{"compound": "SrHgSn", "space_group": "P63mc", "method": "r2SCANh", "magnetic moment [Bohr magnetons per atom]": 0.0}
{"compound": "yttrium zinc aluminum selenide (YZn2AlSe5)", "space_group": "R3m, #160", "method": "optB86b-vdW", "volumetric mass density [g/cm³]": 4.77, "formation energy ΔE_cp relative to the most competing phases [meV atom⁻¹]": 99}
{"compound": "Ba2HF3", "space_group": "Pn-3m, #224", "system": "(111) surface plane", "method": "r2SCAN meta-GGA", "specific surface energy [J m-2]": 0.3}
{"compound": "Sr2ScO3Cl", "space_group": "C2/m", "method": "HSE06 hybrid DFT", "theoretical E_g^dir [eV]": 5.63}
{"compound": "rubidium potassium iodide (Rb2KI2)", "space_group": "P4/nmm, #129", "system": "(110) surface plane", "method": "r2SCAN+rVV10", "specific surface energy [J m-2]": 0.1}
{"compound": "MnFe6In4SnO18", "space_group": "P312, #149", "method": "r2SCAN+U", "bulk elastic modulus [GPa]": 185}
{"compound": "aluminum tungsten nitride (Al2W3N6)", "space_group": "Cmcm, #63", "method": "HSE06 hybrid DFT", "theoretical bandgap energy [eV]": 1.4}
{"compound": "CuPt-ordered Ga2SbAs", "space_group": "R3m, #160", "method": "r2SCAN+rVV10", "bulk elastic modulus [GPa]": 63}
{"compound": "cobalt iron fluoride (CoFeF6)", "space_group": "P-1, #2", "method": "r2SCAN+U", "modulus of rigidity (G) [GPa]": 36, "Young's modulus [GPa]": 80}
{"compound": "WSe3", "space_group": "P2", "method": "r2SCAN+rVV10", "enthalpy of formation [eV/atom]": -0.4}
{"compound": "BiCu3Fe4O12", "space_group": "Im-3", "system": "(310) surface", "method": "r2SCAN meta-GGA", "specific surface energy [J m-2]": 1.1}
{"compound": "AlVBO5", "space_group": "Pnnm, #58", "method": "r2SCAN+U", "largest atom-resolved magnetic moment [Bohr magnetons]": 0.74, "magnetic polarization J [T]": 0.00, "energy gain of the FM state over the most stable alternative spin configuration [meV per magnetic atom]": -7}
{"compound": "manganese tin oxide (MnSnO3)", "space_group": "R3c, #161", "method": "r2SCAN meta-GGA", "enthalpy of formation [eV/atom]": -1.9}
{"compound": "gallium germanide (Ga2Ge)", "space_group": "Cmce, #64", "method": "r2SCAN meta-GGA", "magnetic moment [Bohr magnetons per atom]": 0.0}
{"compound": "rubidium titanium cadmium arsenide (RbTiCdAs2)", "space_group": "Cmme, #67", "system": "spin polarization neglected", "method": "r2SCAN meta-GGA", "theoretical bandgap energy [eV]": 0.0}
{"compound": "VMn4B3", "space_group": "I4/mcm", "method": "r2SCAN meta-GGA", "magnetic moment [Bohr magnetons per atom]": 0.8}
{"compound": "gold gallium oxide (Au3GaO4)", "space_group": "P-1, #2", "method": "AFQMC on cohesion (against r2SCAN)", "cohesive energy correction ΔE_coh from AFQMC [eV/atom]": -0.07}
{"compound": "TiNb2O5", "space_group": "P-1", "method": "r2SCAN+U", "largest atom-resolved magnetic moment [Bohr magnetons]": 0.60, "magnetic polarization J [T]": 0.00, "energy gain of the FM state over the most stable alternative spin configuration [meV per magnetic atom]": -3}
{"compound": "tantalum manganese carbide (Ta12Mn12C5)", "space_group": "Imm2, #44", "method": "r2SCAN meta-GGA", "volumetric mass density [g/cm³]": 12.05, "formation energy ΔE_cp relative to the most competing phases [meV atom⁻¹]": 72, "E_coh [eV/atom]": 6.25, "total density of states (TDOS) at E_F [per eV per atom]": 0.41}
{"compound": "Mg2Ga2O3", "space_group": "Pm", "method": "r2SCAN meta-GGA", "mean atomic volume [Å³ per atom]": 11}
{"compound": "AgHg6InSi4O4F24", "space_group": "C2, #5", "system": "spin polarization neglected", "method": "r2SCAN meta-GGA", "enthalpy of formation [eV/atom]": -2.4}
{"compound": "ZrSnSiO6", "space_group": "P21/c, #14", "method": "r2SCAN+rVV10", "volumetric mass density [g/cm³]": 5.57, "formation energy ΔE_cp relative to the most competing phases [meV atom⁻¹]": 128, "E_coh [eV/atom]": 6.33}
{"compound": "beryllium thorium nitride (BeThN2)", "space_group": "I-42d, #122", "method": "r2SCAN meta-GGA", "modulus of rigidity (G) [GPa]": 55, "Young's modulus [GPa]": 147}
{"compound": "gallium sulfide (GaS2)", "space_group": "Ima2, #46", "method": "r2SCAN+rVV10", "enthalpy of formation [eV/atom]": -0.7}
{"compound": "Li3Mg2Hf2O6N", "space_group": "C2/m, #12", "method": "HSE06 hybrid DFT", "theoretical E_g^dir [eV]": 3.93, "theoretical fundamental gap including spin–orbit effects [eV]": 3.79}
{"compound": "cobalt nickel arsenide (CoNiAs)", "space_group": "Amm2, #38", "method": "r2SCAN meta-GGA", "volumetric mass density [g/cm³]": 8.73, "formation energy ΔE_cp relative to the most competing phases [meV atom⁻¹]": 112, "E_coh [eV/atom]": 4.19, "total density of states (TDOS) at E_F [per eV per atom]": 0.34}
{"compound": "cesium copper fluoride (CsCu6F18)", "space_group": "P2/m, #10", "method": "r2SCAN+U", "largest atom-resolved magnetic moment [Bohr magnetons]": 1.18, "magnetic polarization J [T]": 0.00, "energy gain of the FM state over the most stable alternative spin configuration [meV per magnetic atom]": -132}
{"compound": "HfTi", "space_group": "Pm-3m", "method": "DFT (PBEsol)", "bulk elastic modulus [GPa]": 100}
{"compound": "titanium ruthenium silicide (Ti2RuSi)", "space_group": "Cm, #8", "method": "r2SCAN meta-GGA", "magnetic moment [Bohr magnetons per atom]": 0.0}
{"compound": "Sc2W2C3", "space_group": "C2/m", "system": "no spin", "method": "r2SCAN meta-GGA", "mean atomic volume [Å³ per atom]": 13}
{"compound": "chromium niobium ruthenium selenide (CrNbRuSe6)", "space_group": "Pc, #7", "method": "r2SCAN+rVV10", "theoretical bandgap energy [eV]": 0.0}
{"compound": "PdAuIn2 intermetallic", "space_group": "Cmcm, #63", "method": "r2SCAN+rVV10", "volumetric mass density [g/cm³]": 11.71, "formation energy ΔE_cp relative to the most competing phases [meV atom⁻¹]": 45, "E_coh [eV/atom]": 3.77, "total density of states (TDOS) at E_F [per eV per atom]": 0.35}